CaAgGaSb$_{2}$ (P3m1), -2% equibiaxial strain in (0001) / PBEsol / strain normal to the (0001) plane 1.853 %
ordered GaTe$_{0.25}$Se$_{0.75}$ (P3m1), +1% equibiaxial strain in (0001) / PBE+D3(BJ) / strain normal to the (0001) plane -0.712 %
Pt$_{4}$GeV (P$\bar{6}$m2), +1.2% equibiaxial strain in (0001) / r2SCAN / strain normal to the (0001) plane -1.041 %
Bi3Te2Se (P3m1), +0.5% biaxial strain in the (0001) plane / PBE+D3(BJ) / strain normal to the (0001) plane -0.577 %
ordered SnS$_{1.25}$Se$_{0.75}$ (P3m1), +2% equibiaxial strain in (0001) / PBE+D3(BJ) / strain normal to the (0001) plane -1.760 %
SnMoS$_{4}$ (P$\bar{6}$m2), +2.4% equibiaxial strain in (0001) / rev-vdW-DF2 / strain normal to the (0001) plane -1.172 %
Co$_{3}$NiGeSi$_{3}$ (R3), +1% equibiaxial strain in (0001) / PBEsol / strain normal to the (0001) plane -0.766 %
InGaSeTe (R3m), +3% equibiaxial strain in (0001) / PBE+D3(BJ) / strain normal to the (0001) plane -2.203 %